Simulation summary

Be₁₅In₂Ge₁₅N₃₂ [P1, no. 1]
functional: r2SCANh
atomic volume: 9.5 Å^3/atom